Simulation summary

* W impurity at the (11-23) symmetric tilt boundary with [1-100] tilt axis in hexagonal close-packed Ru, A = 0.83 nm² per solute: PBEsol (remark: only its sign in r2SCAN was checked against measurements) change in ideal work of separation per segregant atom, Rice-Wang thermodynamic model, segregant remaining at its as-fractured site (negative if embrittling) 0.56 eV